4H-SiC, interstitial boron (B_i), 4H polytype, charge +2, spin 1/2, about C3v symmetry, nucleus: C with 4 Si at 1.88 to 1.90 Å, 4.22 Å from the atom with the most spin, mean of 3 alike
functional: hybrid DFT (HSE06)
isotropic ¹³C hyperfine coupling constant: 24.7 MHz
¹³C anisotropic hyperfine parameter b (A∥ = a + 2b): 2.45 MHz
local spin population from Voronoi analysis: 0.025 electrons
s-orbital spin population in the atom's PAW sphere: 0.004 electrons
net p-electron spin within the atom's projector augmented-wave sphere: 0.013 electrons